Q: What does TASK give for Sr4CdS5 (I4/mmm, #139)?
A: The calculated min. direct gap is 3.051 eV.

Task: estimate the WC result for Au4B (R-3m, #166).
Answer: electronic DOS in a window of about ±0.2 eV centered on the Fermi energy 0.342 states/eV per atom

Task: estimate the HISS+SOC result for Ta4IrCu3 (Pmmm, #47) (+1.5% uniaxial strain along [010]).
Answer: calculated Eg 0.00 eV

Task: estimate the DFT-r2SCAN result for Fe7Co3PdNi3 (P4mm, #99) (+1.8% shear strain between [001] and [100]).
Answer: electronic DOS in a window of about ±0.4 eV centered on the Fermi energy 0.695 states/eV per atom, spin polarisation near the Fermi level -59.74 % and largest atomic spin magnetic moment 3.010 Bohr magnetons

Q: What does DFT-r2SCAN give for V5Si (Cmmm, #65)?
A: The cell length a is 4.079 Å, the b is 12.29 Å, the unit-cell parameter c is 3.125 Å, the ρ is 5.995 g/cm3, the average distance from each atom to its closest neighbor is 2.539 Å and the shortest Si–neighbor distance in the first coordination shell is 2.569 Å.

Task: estimate the r2SCAN+rVV10 result for Sn5PbSe8 (C2/m, #12).
Answer: cell length a 26.27 Å, b 4.046 Å, unit-cell parameter c 7.035 Å, ρ 6.385 g/cm3, average distance from each atom to its closest neighbor 2.818 Å and ∠(a, c) of the conventional cell 94.81 deg

Task: estimate the DFT-HSE06 result for WMoO6 (R3m, #160).
Answer: calculated Eg 3.34 eV

Q: What does DFT-r2SCAN give for pyrite-type tin(IV) oxide (Pa-3, #205) (+2.25% shear strain between [110] and [001]) (remark: doubtful)?
A: The hole effective mass mh* harmonically averaged over directions is 2.212 m₀.